First-principles data

DFT (r2SCAN) gives Ga2HoPd [Cmcm] (remark: 4f moments left out) a total magnetic moment per atom of 0.00 μB per atom.

DFT (r2SCAN) predicts that GdNi2Sn [Fm-3m] (remark: the magnetic order is undecided) has a total magnetic moment per atom of 0.00 μB per atom.

DFT (r2SCAN) predicts that OSc3 [P6322] has a cell volume per atom of 17.8 Å³/atom.

DFT (r2SCAN) predicts that Ca2Pd2Sn [Fdd2] has a formation energy of -0.81 eV per atom.

r2SCAN+U predicts that Cs2Cu3F10Ni [P-1] has a ρ_calc of 4.78 g/cm3 and a ΔE vs. competing phases of 0 meV atom⁻¹.

hybrid DFT (HSE06) predicts that Cl10MgO6P4 [P-1] has a calculated Eg^dir of 5.49 eV.

DFT (r2SCAN) predicts that Al8Mn4Y [I4/mmm] has a calculated band gap Eg of 0.00 eV.

DFT (r2SCAN) predicts that pyrochlore Y2Hf2O7 [Fd-3m] has a cell volume per atom of 13.0 Å³/atom.

r2SCAN+rVV10 gives GeI6Tl4 [P4/mnc] a ρ_calc of 6.75 g/cm3, a ΔE vs. competing phases of -7 meV atom⁻¹ and a cohesive energy of 2.62 eV per atom.

r2SCAN+rVV10 gives monoclinic C3N6Tm2 a ρ_calc of 5.76 g/cm3 and a ΔE vs. competing phases of -184 meV atom⁻¹.

r2SCAN+U gives CaO48V16Zn15 [P1] a cell volume per atom of 10.9 Å³/atom.

DFT-LDA predicts that Ta4N5 [I4/m] has a modulus of rigidity (G) of 194 GPa and a modulus of elasticity of 487 GPa.

DFT (r2SCAN) gives a neutral missing oxygen atom in Ga2O5Sr2 [Pbca] (O-rich) a formation enthalpy of 4.38 eV.

the study of doping limits (r2SCAN, against HSE06's band edges) gives chalcopyrite AlCuSe2 a p-type doping limit relative to the valence band maximum of -0.29 eV and a CBM energy minus n-type Fermi-level pinning energy of 1.137 eV.

DFT (r2SCAN) predicts that Rh2Si [Pnma] has a cell volume per atom of 13.2 Å³/atom.

vdW-DF-cx gives Mg3MoO6 [R3] a formation energy of -2.54 eV per atom.

DFT (r2SCAN) gives CsHgPrSe3 [Cmcm] a r2SCAN-calculated ε_inf of 5.69.

DFT (r2SCAN) predicts that Ag2InGaO4 [P2/m] has a cell volume per atom of 13.3 Å³/atom.

r2SCAN+rVV10 predicts that Au3In20NbSe32 [Cm] has a bulk modulus B of 31 GPa.

hybrid DFT (HSE06) predicts that AsO56Ti8V15 [R3] has a calculated Eg^dir of 3.50 eV and a calculated band gap in the presence of spin-orbit coupling of 3.50 eV.

In the lab, CSi (cubic, F-43m) shows a smallest direct gap of 6.0 eV (300 K). DFT (r2SCAN) predicts that 4H-CSi [P63mc] has a calculated Eg^dir of 3.78 eV.

DFT (r2SCAN) predicts that As3Fe2Ti4 [Amm2] has a maximum local magnetic moment of 2.36 μB, a net magnetization of 0.00 T, a Fermi-level spin polarization magnitude of 0.00 % and a lowest energy among non-FM spin configurations, referenced to FM of -106 meV per magnetic atom.

r2SCAN+rVV10 predicts that a (20-1) slab of Hf2N3Y2 [C2/m] has a γ_surf of 2.14 J/m^2.

DFT (r2SCAN) predicts that interstitial O in Zr3Ni2Ge3 [Cmcm] has a binding energy of a single interstitial O atom of 4.61 eV, a volume change on inserting one O atom of 5.3 Å3 and a change in the cell's net magnetic moment due to a single oxygen interstitial of 0.00 μB.

DFT (r2SCAN) predicts that K2PuO4 [I4/mmm] has a Wulff shape elongation of 1, a Wulff area fraction of the main facet family of 57 % and a {001} Wulff area fraction of 56.8 %.

r2SCAN+rVV10 gives K2S3Sn2 [P21/c] a cell volume per atom of 28.6 Å³/atom.

DFT (r2SCAN) gives MnO56Pt15Sc16 [R-3m] a cell volume per atom of 10.8 Å³/atom.

hybrid DFT (HSE06) gives Ba7NaNb4O24V4 [Cm] a total magnetic moment per atom of 0.07 μB per atom.

DFT (r2SCAN) predicts that interstitial N in Ta5Ge3 [I4/mcm] has a binding energy of a single interstitial N atom of 0.31 eV, a volume change on inserting one N atom of 10.5 Å3 and a change in the cell's net magnetic moment due to a single nitrogen interstitial of 0.00 μB.

DFT (r2SCAN) gives IrPt2Ti [P4/mmm] a total magnetic moment per atom of 0.00 μB per atom.

DFT (r2SCAN) predicts that W11Cr5 [Pm] has a total magnetic moment per atom of 0.02 μB per atom.

DFT (r2SCAN) gives interstitial K in SrBiO3 [P21/c] (remark: may include the filling of a band) a binding energy of a single interstitial K atom of -1.58 eV and a voltage for inserting one potassium atom of -1.58 V.